{"compound": "PtNiO2", "space_group": "R-3m", "system": "(11-20) surface, 8.5 Å film", "method": "N12", "remark": "not the ground state", "magnetic moment [μB per atom]": 0.20}
{"compound": "Hf2CoCuGe2", "space_group": "P3m1", "system": "(11-20) surface, 6.1 Å film", "method": "DFT (PBEsol)", "magnetic moment [μB per atom]": 0.08}
{"compound": "intermetallic VPdAu", "space_group": "I4mm", "system": "(110)-oriented surface, 13.6 Å slab", "method": "DFT (PBEsol)", "remark": "doubtful", "magnetic moment [μB per atom]": 0.16}
{"compound": "intermetallic Ti4IrCu", "system": "(110) slab, thickness ≈ 8 Å, Ag substituted for the outermost Cu", "method": "r2SCAN meta-GGA", "magnetic moment [μB per atom]": 0.33}
{"compound": "intermetallic CoPt2Ni2", "space_group": "R3m", "method": "BEEF-vdW", "magnetic moment [μB per atom]": 0.73}
{"compound": "intermetallic IrCo4Pt", "space_group": "P-3m1", "system": "(10-10)-oriented surface, 11.3 Å slab", "method": "HSE06 hybrid DFT", "magnetic moment [μB per atom]": 1.54}
{"compound": "palladium cobalt germanide PdCo2Ge2", "space_group": "P4/mbm", "system": "(100)-oriented surface, 6.8 Å slab", "method": "HSE06 hybrid DFT", "magnetic moment [μB per atom]": 0.62}
{"compound": "intermetallic MnFe3PtNi3", "space_group": "P4mm", "system": "(110)-oriented surface, 5.5 Å slab", "method": "r2SCAN meta-GGA", "magnetic moment [μB per atom]": 1.98}
{"compound": "intermetallic Co3AgCu2", "space_group": "P3m1", "method": "optPBE-vdW", "magnetic moment [μB per atom]": 0.79}
{"compound": "intermetallic MnIr2Ni6", "space_group": "P-1", "system": "(001)-oriented surface, 21.6 Å slab", "method": "r²SCAN+rVV10", "remark": "not the ground state", "magnetic moment [μB per atom]": 0.99}
{"compound": "uranium copper germanide UCuGe", "space_group": "P-6m2", "system": "(11-20)-oriented surface, 4.1 Å slab", "method": "LDA+SOC", "remark": "doubtful: differences from other cells or methods may come from unequal k-meshes, smearings or other settings", "magnetic moment [μB per atom]": 0.56}
{"compound": "PrAsO4", "space_group": "I41/a", "system": "(001)-oriented surface, 11.5 Å slab", "method": "DFT (PBEsol)", "magnetic moment [μB per atom]": 0.33}